DFT results

compound & space group & system & method & remark & result \\
\hline
SnGe5Si2 & Pm & neutral Ge-on-Sn antisite, 32-atom cell, from the pure elements & TPSS & doubtful: it includes the strain energy of another functional's geometry & formation enthalpy -0.45 eV \\
trirutile-type Ta₂NiO₆ & - & substitutional arsenic on the nickel site (As_Ni), site fraction 1/4 & HSE & - & calculated widest band gap in the vicinity of the Fermi level 2.764 eV; calculated energy gap between occupied and unoccupied states 0.000 eV; total magnetic moment per cell 5 μB; highest spin moment of any atom 1.754 μB \\
monoclinic Sc₃SiSe₂ & C2/c & neutral scandium monovacancy (V_Sc) (site 2 of 2), supercell of 36 atoms & GGA-PBEsol & - & DOS within ~0.4 eV of E_F 0.287 states/eV per atom \\
monoclinic ScGdO₃ & P2₁/m & (010) surface, 7.7-Å-thick slab & HSE & - & magnetic moment 1.40 μ_B/atom \\
tetragonal Al₅RhRu₄ & P4/m & - & r²SCAN & - & DOS within ~0.2 eV of E_F 0.658 states/eV per atom \\
Y3Ag2Al & P4/mmm & - & r²SCAN & - & DOS within ~0.4 eV of E_F 0.621 states/eV per atom \\
tetragonal InSc₂S₄ & I4₁/amd & substitutional selenium on the sulfur site (Se_S), site fraction 1/16 & optB88-vdW & - & DOS within ~0.4 eV of E_F 0.397 states/eV per atom \\
tetragonal ordered Hf₀.₅Zr₀.₅In₀.₅Al₀.₅ & P4mm & substitutional iron on the aluminum site (Fe_Al), site fraction 1/8 & r2SCAN+rVV10 & doubtful & total magnetic moment per cell 0.152 μB \\
tetragonal Rh₂Ir & I4₁/amd & (001) surface, 11.4-Å-thick slab & r²SCAN & - & calculated E_gap 0.00 eV \\
tetragonal Zn₄PtHf₅ & P4/mmm & (101) surface, 9.7-Å-thick slab & r2SCAN+D3(BJ)-ATM+SOC & doubtful: it includes the strain energy of another functional's geometry & surface energy 2.22 J m-2 \\
In3As2Sb & P-3m1 & neutral In vacancy (next to 6 As), 24-atom cell & MS-PBEl & - & DOS within ~0.4 eV of E_F 0.498 states/eV per atom \\
triclinic Pt₃Mg₅ & P-1 & - & HSE & - & DOS within ~0.4 eV of E_F 0.296 states/eV per atom \\
monoclinic Zn₅CdS₃Se₃ & Cm & substitutional lithium on the zinc site (Li_Zn) (site 3 of 5), site fraction 1/15 & HSE & - & calculated widest band gap in the vicinity of the Fermi level 2.522 eV; calculated energy gap between occupied and unoccupied states 0.000 eV \\
rhombohedral Rh₃IrCa₂ & R-3m & substitutional platinum on the iridium site (Pt_Ir), site fraction 1/4 & r²SCAN & - & substitution energy -0.96 eV \\
trigonal HfNbCSn & P-3m1 & (11-20) surface, 6.5-Å-thick slab & r²SCAN & - & work function Φ 3.73 eV \\
hexagonal ordered Ba₀.₇₅Ca₀.₂₅ & P-6m2 & (11-20) surface, 8.4-Å-thick slab & HSEsol & - & calculated E_gap 0.00 eV \\